First-principles data

Compound; Space group; System; Functional; Remark; Result
reduced-density amorphous InGaZnO4 (ρ = 4.75 g cm⁻³); -; "O atom (bonded to 2 In and 1 Ga; 2.86 Å from the defect) at an O vacancy (charge 0; the missing O was bonded to 2 In and 1 Ga; nearest metals In at 1.7 Å, Ga at 1.7 Å, In at 1.8 Å, Zn at 3.4 Å and In at 3.8 Å)"; HSE06 on r2SCAN geometries; "such values missed their lab check; a learned potential made the glass"; nuclear quadrupole coupling constant C_Q of ¹⁷O 5.62 MHz
Zr4Al3; P6/mmm, #191; zirconium vacancy, site symmetry 6mm, multiplicity 2; RPBE + dilute-defect thermodynamics; the same calculation in r2SCAN missed its lab check on diffusion in compounds; "E_f^eff (300 °C, stoichiometric) 2.04 eV; effective formation energy at 300 °C with 0.2 at.% excess Al 1.43 eV; effective formation energy at 300 °C with 0.2 at.% excess Zr 2.65 eV"
2H-phase WSe2 (P63/mmc) with 4.17% Nb-for-W substitution (dopant concentration 6.7×10²⁰ cm⁻³); -; non-SOC calculation, bulk layered phase, ordered array of charge-neutral dopants, undoped lattice constants from r2SCAN+rVV10; LAK on r2SCAN+rVV10 geometries; not checked against measurements; "valence band maximum minus Fermi energy for the pristine crystal with an equal number of holes in the rigid-band picture 0.300 eV; density of states at E_F with the host bands unperturbed and E_F shifted to give the same hole concentration 5.2e+21 per eV per cm³"
polar o-phase (Pca21) Hf0.5Zr0.5O2 (100) film with 6 layers of metal ions and vacuum on both sides; -; polar axis c, Hf and Zr in alternate planes, 1×2 cell, bare, doped with 1 Si for Hf per 51 Å² cell, dopants in the outermost cation layer at the face with the lower vacuum level before doping; PBEsol on r2SCAN+rVV10 geometries; "not checked against measurements; the doped film is only metastable"; "energy of solution of silicon from α-cristobalite, releasing monoclinic HfO2 -0.036 eV per Si; ΔE_vac(doped) − ΔE_vac(undoped), both taken as the originally higher-E_vac face minus the originally lower one 0.05 eV"
BN (boron nitride); F-43m, #216; zinc dopant on a boron site, defect charge -1, concentration 1e20 cm⁻³, carrier-phonon scattering not included; r2SCAN + T-matrix and Boltzmann transport; "this method missed its lab check on dopants that give free carriers; the defect's scattering is probably a little low"; "average rate of phonon scattering by defects at 3 THz 0.72 ns⁻¹; average rate of phonon scattering by defects at 4 THz 3.5 ns⁻¹; average rate of phonon scattering by defects at 6 THz 140 ns⁻¹; average rate of phonon scattering by defects at 8 THz 280 ns⁻¹; average rate of phonon scattering by defects at 12 THz 67 ns⁻¹; average rate of phonon scattering by defects at 16 THz 98 ns⁻¹"
bare Mo(110); -; "reaction MoCl5 → MoCl4* + Cl* at a full inhibitor layer of bis(dimethylamino)dimethylsilane (bound by SiMe2(NMe2)2 → SiC6H17N2* + ½ H2; 2.0 per nm²), less one molecule per cell,, 1.54 nm² cell, gas at 10 Pa"; transition-state theory on r2SCAN+rVV10; "not checked against measurements; an upper limit; with estimated vibrations"; log10 of the reaction probability at 400 °C 0.0
4H-silicon carbide; P63mc, #186; hydrogen in an interstitial position complexed with a silicon-on-carbon antisite defect, polytype 4H, total charge Q = +1, local symmetry Cs; HSE06 at r2SCAN's lattice; -; shortest H–Si bond length at the defect 1.480 Å
gaseous In(OH)⁻; -; doublet, anion of: hydroxoindium; ωB97X-D3(BJ); more diffuse functions might bind the anion more; "mode 1 harmonic frequency (3 modes sorted low to high) 446 cm^-1; mode 2 harmonic frequency (3 modes sorted low to high) 615 cm^-1; mode 3 harmonic frequency (3 modes sorted low to high) 3887 cm^-1"
the gas-phase reaction [AlCl2Br]2 → 2 AlCl2Br; -; -; a collision-limit estimate on PBE0-D3(BJ); not checked against measurements; "log₁₀ of the upper-bound high-pressure-limit rate coefficient in s⁻¹ at 200 °C 4.7; log₁₀ of the upper-bound high-pressure-limit rate coefficient in s⁻¹ at 300 °C 7.2; log₁₀ of the upper-bound high-pressure-limit rate coefficient in s⁻¹ at 400 °C 9.0"
gas-phase reaction SiMe3(NC4H8) + H2O → SiMe3(OH) + pyrrolidine; -; NC4H8: pyrrolidino; PBE0-D3(BJ); not checked against measurements; "molar enthalpy of reaction, Δ_rH_m, at 298 K -34.9 kJ/mol; entropy of reaction, ΔS_rxn (T = 298 K, P = 1 bar) 27 J/(mol K)"
gaseous CBr2; -; name: dibromomethylene; binary-encounter-Bethe (BEB) theory on Hartree-Fock orbitals with an ωB97M-V threshold; not checked against measurements; "electron-impact total ionization cross section (TICS) at 10 eV 0.0654 Å²; electron-impact total ionization cross section (TICS) at 12 eV 0.479 Å²; electron-impact total ionization cross section (TICS) at 15 eV 1.77 Å²; electron-impact total ionization cross section (TICS) at 20 eV 4.19 Å²; electron-impact total ionization cross section (TICS) at 30 eV 7.14 Å²; electron-impact total ionization cross section (TICS) at 50 eV 9.28 Å²"
amorphous phase of In-Ga-Zn-O with 5:1:3 cation stoichiometry; -; "O atom (bonded to 3 In and 1 Zn; 3.26 Å from the defect) at an O vacancy (charge 0; the missing O was bonded to 2 In and 2 Zn; nearest metals In at 1.4 Å, Zn at 1.8 Å, Zn at 2.6 Å, In at 2.6 Å and Zn at 3.1 Å)"; HSE06 on r2SCAN geometries; "such values missed their lab check; a learned potential made the glass; the sign means little, as η is near 1"; nuclear quadrupole coupling constant C_Q of ¹⁷O 2.06 MHz
WCl6 + SiH(CH3)3 → WHCl5 + SiCl(CH3)3 (gas-phase ligand exchange); -; -; PW6B95-D3(BJ)//ωB97X-D3(BJ); "not checked against measurements; part of the path wasn't followed, so the barrier may be higher"; activation enthalpy ΔH‡ at 298 K for the singlet pathway from isolated reactants 48.9 kJ/mol
amorphous SiO2 with 4.1 OH per nm²; -; "reaction O-SiH(NMe2)2* + H2O → O-SiH(NMe2)(OH)* + HNMe2 (co-reactant's ligand exchange; following O-H* + SiH(NMe2)3 → O-SiH(NMe2)2* + HNMe2; the grafted Si is bonded to one O of the surface), 1.45 nm² cell"; r2SCAN+rVV10; "this method missed its lab check on barriers; a higher saddle may lie on the way; one patch of a glass that a learned potential made; the by-product is still bonded"; barrier for the back reaction of the adsorbed products 0.41 eV
gas-phase reaction ZrH4 → ZrH3 + H; -; -; PBE0-D3(BJ); not checked against measurements; "bond dissociation energy at 298 K (as an enthalpy) 291.1 kJ/mol; entropy of reaction, ΔS_rxn (T = 298 K, P = 1 bar) 127 J/(mol K)"
orthorhombic yttrium fluoride; -; germanium dopant on an yttrium site; HSE06; "the carriers may be the host's own; a charge may not be stable; this method missed its lab check"; lowest thermodynamically stable charge state -3 e
polar o-phase (Pca21) HfO2 (001) film with 6 layers of metal ions and vacuum on both sides; -; c-axis polarization, per 26 Å² cell: 1 extra NH2⁻ on the positive side, 1 extra H⁺ on the negative side; r2SCAN+rVV10; not checked against measurements; "average bond length d_avg in cation layer 1 counted from the face on the positive side of the polarization 2.078 Å; average bond length d_avg in cation layer 2 counted from the face on the positive side of the polarization 2.135 Å; average bond length d_avg in cation layer 3 counted from the face on the positive side of the polarization 2.132 Å; average bond length d_avg in cation layer 4 counted from the face on the positive side of the polarization 2.132 Å; average bond length d_avg in cation layer 5 counted from the face on the positive side of the polarization 2.132 Å; average bond length d_avg in cation layer 6 counted from the face on the positive side of the polarization 2.095 Å"
gas-phase dissociative electron attachment e⁻ + InH(NMe3) → InH⁻ + NMe3; -; -; r2SCAN-D4//ωB97X-D3(BJ); not checked against measurements; thermodynamic energy threshold E_thr at 0 K 0.12 eV
bare (100) surface of TiN; -; ordered monolayer of the thiol C4H10S (R-SH → RS* + ½ H2, R = butyl), coverage 4.48 molecules nm⁻², 2 per surface cell; rev-vdW-DF2; this kind of calculation missed its lab check; film thickness from the topmost atom of the uncoated substrate to the topmost atom of the monolayer, ignoring hydrogen 6.0 Å
bilayer of WSSe (S-W-Se from the bottom) on WSSe (Se-W-S from the bottom) sliding from AbA BcB to AbA CaC stacking; -; stacking written from the bottom layer up, anion sites capitalized; rev-vdW-DF2; not checked against measurements; "lattice constant a (taken from the isolated layer and kept fixed) 3.234 Å; change in electrostatic potential difference across the slab (vacuum above minus vacuum below) 145.8 mV; switchable 2D sheet polarization (half the size of the change in dipole per area normal to the plane) 0.645 pC/m; C11 (2D, monolayer) 137.3 N/m; C12 (2D, monolayer) 26.4 N/m"
the reaction Ru(C6H6)(chd)* + O* → Ru(cyclo[CCHCHCHCHCH])(chd)* + OH* on Ru(0001) precovered with 5.0 O per nm²; -; 1.59 nm² cell, chd: 1,3-cyclohexadiene; RPBE//rev-vdW-DF2; "the barrier may be too high, as the path starts above the reactants' lowest state; a lower path, on which other bonds change too, may exist; the clean surface's cell may differ in width"; TS energy shift, covered minus clean surface, gas-referenced 0.76 eV
aqueous In-O scission with OH⁻ as the etching species (InF2(H2O)-OIn(OH)2(H2O) cluster for In2O3); -; 1 M etchant, +3 explicit H2O, hydrolytic cleavage; ωB97M-V/C-PCM//B3LYP-D4; "this method missed its lab check; includes the metal's uptake of water; the metal may hold too few waters; forms with a further bridge, which can be much lower, were left out"; "Gibbs free energy of association of the separated reactants into the reactant complex at 25 °C -142.3 kJ/mol; Gibbs energy of activation Δ‡G from separated reactants (indium–oxygen bond cleavage, T = 25 °C) -96.7 kJ/mol; G(product complex) − G(separated reactants) at 25 °C -97.8 kJ/mol"
the gas-phase reaction TeH(iPr) → TeH2 + propene; -; -; ωB97M-V//PBE0-D3(BJ); "not checked against measurements; spin-contaminated"; "enthalpy of activation, ΔH‡, at T = 298 K for one step 206.1 kJ/mol; activation Gibbs energy ΔG‡ at 298 K and 1 bar for a single step 197 kJ/mol; activation Gibbs energy ΔG‡ at 500 K and 1 bar for a single step 193 kJ/mol; activation Gibbs energy ΔG‡ at 700 K and 1 bar for a single step 189 kJ/mol"
SiCl2OC(CH3)(CHC(CH3)(O))* on Si-terminated PtSi(011) (b < a < c setting); -; -; r2SCAN+rVV10//rev-vdW-DF2; "the same calculation in rev-vdW-DF2 missed its lab check; some starts fell apart, so it may be short-lived"; ΔE_f (references: CH4(g), H2O(g), SiH4(g), HCl(g), H2(g)) 0.34 eV
gas-phase dissociative ionization e⁻ + PtMe3(OH) → PtMe3⁺ + OH + 2 e⁻; -; -; r2SCAN-D4//ωB97X-D3(BJ); not checked against measurements; thermodynamic energy threshold E_thr at 0 K 9.58 eV
β-ZrF4(100); -; reaction Zr(hfac)4* → Zr vacancy + Zr(hfac)4(g) at a top Zr atom (originally bonded to 6 F), 1.54 nm² cell; HSE06-D3(BJ)//r2SCAN+rVV10; "not checked against measurements; a state may be metastable; crowded by its periodic images"; etch product desorption energy 1.33 eV
ZnSe (zinc selenide); F-43m, #216; interstitial-type Frank partial dislocation, partial with b = 1/3⟨111⟩ bounding a (111) stacking fault, ξ ∥ ⟨110⟩, lowest-energy core of those found, dipole supercell with cores 20 Å apart; r2SCAN; not checked against measurements; "d_min(Zn-Se) at the Se core 2.39 Å; largest Zn–Se bond distance at the Se core 2.94 Å; smallest Se-Se bond distance at the Se core 2.42 Å; d_max(Se–Se) at the Se core 2.43 Å"
the aqueous cleavage of the Si-O bond of Si(OH)2F-OSi(OH)3 (a cluster model of SiO2) by F⁻; -; 3 further explicit waters, etchant at 1 mol/L, associative path; B3LYP-D4/C-PCM; this method missed its lab check; ΔG at 25 °C from the lower to the upper of the two points defining the ωB97M-V barrier 57.5 kJ/mol
gaseous Zr(vinyl)Cl3; -; name: trichloro(vinyl)zirconium; ωB97X-D3(BJ); -; widest angle at zirconium between two Zr–Cl bonds 112 °
Co(Me-amd)2 adsorbed on Al/Co-terminated CoAl(110); -; Me-amd: N,N'-dimethylacetamidinate; RPBE//rev-vdW-DF2; the same calculation in rev-vdW-DF2 missed its lab check; "surface binding energy of the adsorbate, E_b (negative if bound) -0.70 eV; E_form using solid Co and CH4, NH3 and H2 gases as references 11.54 eV"
a-FeSi2; -; melt-quenched, begun with parallel moments; PBEsol; a learned potential made the glass; "d_min(Fe–Fe) 2.44 Å; shortest Fe–Si distance 2.11 Å; d_min(Si–Si) 2.25 Å"
Cu(111)/Rh(111) interface between fcc Cu and fcc Rh; -; stacking from bottom to top, 13:12 coincidence cell, strain ≤ 1.1%, close-packed rows rotated by 16° from one crystal to the next; r2SCAN + Landauer transport; "this method missed its lab check; an idealized interface; it has moments that may be an artifact"; "AR 0.422 fΩ m²; ⟨R⟩ for electrons impinging from the bottom Cu lead 17.9 %; average probability that an electron coming from the upper Rh is reflected 59.4 %; Landauer–Büttiker conductance per unit area 0.9139 ×10¹⁵ S/m²"